compound  space group  case  theory  remark  speed of sound (longitudinal, polycrystalline) [km/s]  shear sound speed (polycrystalline) [km/s]  Debye temperature (elastic) [K]  expt.
TiFe₂Ga  P4/mmm  -  r2SCAN meta-GGA  doubtful: it relaxed to a cell whose proportions differ from the given one's by over 8%  5.692  3.325  464.5  -
HfCr2  Fd-3m  -  PET-OMat-S (machine-learned potential)  -  5.069  2.470  336.2  -
FeCoRuGe  P3m1  3 + 3 superlattice  DFT (PBEsol)  -  5.851  2.930  424.8  -
TaCoNiAl  P3m1  superlattice with 3/3 periodicity  r2SCAN meta-GGA  -  5.668  3.013  425.4  -
ZrTiMn₄  F4̄3m  -  PET-OMat-S (machine-learned potential)  -  5.441  2.324  328.3  -
TaNbCr₄  F4̄3m  -  SevenNet-l3i5 (machine-learned potential)  -  5.681  2.551  355.6  -
zinc-blende ScN  F4̄3m  -  DFT (PBEsol)  -  7.775  3.577  495.0  ScN (Fm-3m): Debye temperature 721 K
Rb₂ZrI₆  Fm3̄m  -  PET-OMat-S (machine-learned potential)  -  1.944  1.074  99.20  -